We ran HSE06 on r²SCAN geometries on an O atom (bonded to 3 In; 3.03 Å from the defect) at an O vacancy holding one H (charge -1; as H on metal; the missing O was bonded to 3 In and 1 Ga; nearest metals In at 2.1 Å, In at 2.3 Å, Ga at 2.4 Å, In at 2.6 Å and Ga at 3.7 Å) in amorphous InGaZnO4 (remark: such values missed their lab check; a learned potential made the glass; metals trap two of the electrons, and in HSE06 such forms are almost never as stable as charge +1) and found that its ¹⁷O quadrupolar coupling constant C_Q is 4.66 MHz. We ran r2SCAN on an O atom (bonded to 4 In at 2.17 to 2.41 Å) in amorphous In-Ga-Zn oxide (In:Ga:Zn = 10:1:1) (defect-free, quenched sample 2) (remark: such values missed their lab check; a learned potential made the glass) and found that its ¹⁷O quadrupolar coupling constant C_Q is -2.74 MHz and its electric-field-gradient (EFG) asymmetry η is 0.33.